Ta8Mo7S in P4mm was studied in r2SCAN+rVV10, where its theoretical density equals 13.49 g cm⁻³, its ΔE vs. competing phases equals 19 meV per atom, its cohesive energy (E_coh) equals 7.28 eV per atom and its total density of states (TDOS) at E_F equals 0.57 per eV per atom.
Within r²SCAN, W25CuSi49 in I4mm is found to have a theoretical density of 9.96 g cm⁻³, a cohesive energy (E_coh) of 6.05 eV per atom and a total density of states (TDOS) at E_F of 0.191 per eV per atom.
Within r2SCAN+rVV10, rhombohedral Zn6Sc2SrLi in R3m is found to have a theoretical density of 5.01 g cm⁻³, a cohesive energy (E_coh) of 2.51 eV per atom and a total density of states (TDOS) at E_F of 0.51 per eV per atom.
Within r²SCAN, monoclinic Hg9Rh12Ru3Pr4B8 in C2/m is found to have a theoretical density of 10.99 g cm⁻³, a ΔE vs. competing phases of 19 meV per atom and a total density of states (TDOS) at E_F of 0.35 per eV per atom.
rhombohedral Ir8Bi3Sr9O36 in R3 was studied in r²SCAN, where its theoretical density equals 6.80 g cm⁻³, its ΔE vs. competing phases equals 73 meV per atom and its cohesive energy (E_coh) equals 4.89 eV per atom.
rhombohedral Bi9Lu6PbTe24 in R3m was studied in r2SCAN+rVV10, where its theoretical density equals 7.57 g cm⁻³, its ΔE vs. competing phases equals 31 meV per atom, its cohesive energy (E_coh) equals 3.57 eV per atom and its total density of states (TDOS) at E_F equals 0.22 per eV per atom.
Within r²SCAN, Ti24O47(O2) in Amm2 is found to have a theoretical density of 4.25 g cm⁻³, a ΔE vs. competing phases of 42 meV per atom and a cohesive energy (E_coh) of 6.69 eV per atom.
Within r²SCAN, triclinic AlNiCo3Si3 in P1 is found to have a theoretical density of 6.62 g cm⁻³, a ΔE vs. competing phases of 20 meV per atom, a cohesive energy (E_coh) of 5.06 eV per atom and a total density of states (TDOS) at E_F of 0.14 per eV per atom.
Within r²SCAN, rhombohedral TaLiTeO6 in R3 is found to have a theoretical density of 6.71 g cm⁻³, a ΔE vs. competing phases of -15 meV per atom and a cohesive energy (E_coh) of 5.29 eV per atom.
Within r2SCAN+rVV10, cubic AcP in Fm-3m is found to have a theoretical density of 6.88 g cm⁻³, a ΔE vs. competing phases of -246 meV per atom and a cohesive energy (E_coh) of 5.44 eV per atom.
Within r²SCAN, triclinic Y9C3O2NF6 in P1 is found to have a theoretical density of 5.39 g cm⁻³, a cohesive energy (E_coh) of 6.31 eV per atom and a total density of states (TDOS) at E_F of 0.149 per eV per atom.
Within r²SCAN, Y3BiO6 in Ia-3 is found to have a theoretical density of 6.14 g cm⁻³ and a cohesive energy (E_coh) of 6.36 eV per atom.
tetragonal ZnBeGe2As4 in I-42m was studied in r2SCAN+rVV10, where its theoretical density equals 5.18 g cm⁻³, its ΔE vs. competing phases equals 14 meV per atom and its cohesive energy (E_coh) equals 3.46 eV per atom.
Within r2SCAN+rVV10, TlHgInTe4 in I-4 is found to have a theoretical density of 6.90 g cm⁻³, a ΔE vs. competing phases of 61 meV per atom and a cohesive energy (E_coh) of 2.51 eV per atom.
rhombohedral Ti15Sr16PoO48 in R-3 was studied in r²SCAN, where its theoretical density equals 5.29 g cm⁻³, its ΔE vs. competing phases equals 18 meV per atom and its cohesive energy (E_coh) equals 6.31 eV per atom.
tetragonal Ni2ZrP2 in I4/mmm was studied in r²SCAN, where its theoretical density equals 6.97 g cm⁻³, its ΔE vs. competing phases equals 101 meV per atom, its cohesive energy (E_coh) equals 5.26 eV per atom and its total density of states (TDOS) at E_F equals 0.30 per eV per atom.
cubic SnSe2 in Fd-3m was studied in r2SCAN+rVV10, where its theoretical density equals 5.76 g cm⁻³, its ΔE vs. competing phases equals 6 meV per atom and its cohesive energy (E_coh) equals 3.39 eV per atom. Measurements on SnSe2 (P-3m1) find a cohesive energy of 3.03 eV per atom (heats of formation). Measurements on SnSe2 (trigonal, P-3m1) find a density of 6.01 g/cm³.
Within r²SCAN, trigonal Be2TaC2 in P-3m1 is found to have a theoretical density of 8.66 g cm⁻³, a ΔE vs. competing phases of 62 meV per atom, a cohesive energy (E_coh) of 6.54 eV per atom and a total density of states (TDOS) at E_F of 0.19 per eV per atom.
rhombohedral Zn2Mo2Ti5C6 in R-3m was studied in r²SCAN, where its theoretical density equals 6.25 g cm⁻³, its cohesive energy (E_coh) equals 6.25 eV per atom and its total density of states (TDOS) at E_F equals 0.227 per eV per atom.
Within r²SCAN, Mn3Rh4Pd2In2Sn in Pmmn is found to have a theoretical density of 10.10 g cm⁻³, a ΔE vs. competing phases of 32 meV per atom, a cohesive energy (E_coh) of 4.51 eV per atom and a total density of states (TDOS) at E_F of 0.44 per eV per atom.
Within r2SCAN+U, monoclinic NiSrSi2O6 in C2/c is found to have a theoretical density of 4.32 g cm⁻³ and a ΔE vs. competing phases of -2 meV per atom.
Within r²SCAN, orthorhombic NiSr2O4 in Pnma is found to have a theoretical density of 4.85 g cm⁻³, a ΔE vs. competing phases of 174 meV per atom and a cohesive energy (E_coh) of 4.87 eV per atom.
orthorhombic Al3CuNi2 in Cmmm was studied in r²SCAN, where its theoretical density equals 6.00 g cm⁻³, its ΔE vs. competing phases equals 11 meV per atom, its cohesive energy (E_coh) equals 4.54 eV per atom and its total density of states (TDOS) at E_F equals 0.27 per eV per atom.
tetragonal AlCoAcLaO6 in P4_2/mmc was studied in r²SCAN, where its theoretical density equals 8.15 g cm⁻³, its ΔE vs. competing phases equals 6 meV per atom and its cohesive energy (E_coh) equals 6.35 eV per atom.
Within r²SCAN, tetragonal InPt4 in P4/m is found to have a theoretical density of 18.57 g cm⁻³, a ΔE vs. competing phases of 17 meV per atom, a cohesive energy (E_coh) of 5.35 eV per atom and a total density of states (TDOS) at E_F of 0.96 per eV per atom.
tetragonal AlPtSi in P4/nmm was studied in r²SCAN, where its theoretical density equals 8.48 g cm⁻³, its cohesive energy (E_coh) equals 5.40 eV per atom and its total density of states (TDOS) at E_F equals 0.323 per eV per atom.
monoclinic ordered Sr0.75Ca0.25Bi3 in Pm was studied in r2SCAN+rVV10, where its theoretical density equals 8.57 g cm⁻³, its ΔE vs. competing phases equals 47 meV per atom, its cohesive energy (E_coh) equals 2.89 eV per atom and its total density of states (TDOS) at E_F equals 0.27 per eV per atom.
Within r²SCAN, tetragonal CuSc2C in P4/nmm is found to have a theoretical density of 4.55 g cm⁻³, a ΔE vs. competing phases of 88 meV per atom, a cohesive energy (E_coh) of 5.31 eV per atom and a total density of states (TDOS) at E_F of 0.54 per eV per atom.
Within HSE, trigonal Al2Pt2Mg in P-3m1 is found to have a theoretical density of 9.35 g cm⁻³ and a ΔE vs. competing phases of 48 meV per atom.
Bi2AuTe5 in R-3m was studied in r2SCAN+rVV10, where its theoretical density equals 8.50 g cm⁻³, its ΔE vs. competing phases equals 80 meV per atom, its cohesive energy (E_coh) equals 2.79 eV per atom and its total density of states (TDOS) at E_F equals 0.55 per eV per atom.
Within r²SCAN, cubic ordered IrGa0.75Al0.25 in Im-3m is found to have a theoretical density of 15.19 g cm⁻³, a ΔE vs. competing phases of 18 meV per atom, a cohesive energy (E_coh) of 5.65 eV per atom and a total density of states (TDOS) at E_F of 0.27 per eV per atom.
Within r2SCAN+rVV10, tetragonal ScOF in P4_2/m is found to have a theoretical density of 3.59 g cm⁻³, a ΔE vs. competing phases of 69 meV per atom and a cohesive energy (E_coh) of 6.71 eV per atom.